Simulation summary

r2SCAN run on β-molybdenum digermanide finished: root-mean-square Fermi velocity = 5.14 10⁵ m/s, plasma frequency along a = 2.01 eV, plasma frequency along b = 2.01 eV, plasma frequency along c = 2.57 eV
r²SCAN+rVV10 run on rhombohedral Tl₈TiO₆(123̄2) slab (R3̄) finished: surface energy = 0.38 J/m²
a search for surface states (r²SCAN+rVV10) run on tetragonal AgMgBeAlTe₄ (I4̄) (remark: may differ on a face or cut of like energy) finished: theoretical part of the gap that surface states fill = 0.30 eV, theoretical reach of filled surface states into the gap = 0.00 eV, theoretical reach of empty surface states into the gap = 0.30 eV
r2SCAN run on monoclinic LuTa₂C₃ (C2/m) finished: density = 13.32 g/cm³, energy above competing phases = -14 meV/atom, cohesive energy = 7.93 eV/atom, states at Fermi level = 0.24 per eV per atom
r²SCAN+rVV10 run on hexagonal CsNb₃Ge₅ (P6/mmm) finished: formation energy = -0.19 eV per atom
r2SCAN run on tetragonal Fe₅Ni₄ (I4/mmm) finished: shear modulus = 72 GPa, Young's modulus = 193 GPa
r²SCAN+rVV10 run on InGa3N4 (Cm) finished: formation energy = -0.52 eV per atom
r2SCAN run on La2HfN3 (P-3m1) finished: magnetic moment = 0.00 μB per atom